Al2Te5 [C2/m, #12], 2D sheet, 2L; HSE06+D3; ionization energy 5.2 eV
Sr2CoCuP2 [P-6m2], (11-20) surface, 5.9 Å film; HSE06; ionization energy 3.7 eV
(100)-oriented BiAgSTe surface [P4/nmm, #129], 4.7-Å-thick slab; r2SCAN; ionization energy 5.1 eV
(100)-oriented Hg4MgSTe4 surface [I-4m2, #119], 6.8-Å-thick slab; SG4; ionization energy 4.9 eV